First-principles data

Formula & Symmetry & Method & Formation energy [eV/atom] \\
\hline
La2YAlTe6 & Cmc21 & r²SCAN+rVV10 & -1.46 \\